Simulation summary

| Crystal | Functional | Remark | Static dielectric constant ε<sub>0</sub> |
|---|---|---|---|
| chalcopyrite ZnSiSb<sub>2</sub> | DFT (PBEsol) | doubtful | 17.8 |